Formula; Case; Method; Remark; ²⁹Si isotropic hf coupling (A_xx + A_yy + A_zz)/3 [MHz]; Axial component b of the ²⁹Si hyperfine tensor (A∥ = a + 2b) [MHz]
4H-SiC; Ti_Si-O_i, 4H polytype, charge +1, spin 1/2, on the quasi-cubic site of Si, about Cs symmetry, nucleus: Si with 4 C at 1.84 to 1.88 Å, 1.84 Å from the atom with the most spin, mean of 2 alike; PBEsol on HSE06 geometries; the isotropic part lacks core polarization; 14.6; 0.11
diamond cubic Si; In_Si-Se_Si, charge 0, spin 1/2, about C3v symmetry, nucleus: Si with 4 Si at 2.35 to 2.36 Å, 3.86 Å from the atom with the most spin, mean of 3 alike; PBEsol on HSE06 geometries; "probably depends on the cell's size; the isotropic part lacks core polarization"; -10.6; -0.61